Simulation summary

* single copper adatom at an A-type step, with its square microfacet, on Ni(111): RPBE nearest-neighbor Ni distance at the step foot 2.45 angstrom, Bader charge at the step's foot 0.04 e, absolute Hirshfeld spin magnetic moment at the base of the step 0.01 μB
* single Co adatom on Mo(110) with Ni in a quarter of its top layer: r2SCAN+rVV10 (remark: the added element's arrangement is assumed) shortest distance to an Ni atom at the most stable adsorption site 2.29 angstrom, vertical adatom height in the most favourable adsorption site, referenced to the clean surface's outermost atom 1.47 angstrom, net Bader charge at the lowest-energy adsorption site -0.18 e, abs(μ_spin) on the adatom (Hirshfeld, lowest site) 2.00 μB
* single Cu adatom on one layer of pseudomorphic Ni on Ru(0001): GGA-PBEsol (remark: the added element's arrangement is assumed) nearest-neighbour distance to Ni at the saddle point for the most facile hop 2.28 angstrom, height above the topmost atom of the clean surface at the saddle point of the lowest-barrier hop 1.69 angstrom, QTAIM (Bader) charge at the saddle point of the lowest-barrier hop 0.00 e, adatom local spin magnetic moment, magnitude, by Hirshfeld analysis at the saddle of the minimum-barrier hop 0.01 μB
* single Cu adatom on clean NiAl(110): r2SCAN+rVV10 shortest distance to an Ni atom at the most stable adsorption site 2.33 angstrom, vertical adatom height in the most favourable adsorption site, referenced to the clean surface's outermost atom 1.57 angstrom, net Bader charge at the lowest-energy adsorption site -0.35 e, abs(μ_spin) on the adatom (Hirshfeld, lowest site) 0.00 μB
* one Ni adatom on pseudomorphic 2 ML Ni/Cu(111): GGA-PBEsol (remark: the added element's arrangement is assumed) nearest-neighbour distance to Ni at the saddle point for the most facile hop 2.20 angstrom, height above the topmost atom of the clean surface at the saddle point of the lowest-barrier hop 1.64 angstrom, QTAIM (Bader) charge at the saddle point of the lowest-barrier hop 0.06 e, adatom local spin magnetic moment, magnitude, by Hirshfeld analysis at the saddle of the minimum-barrier hop 0.85 μB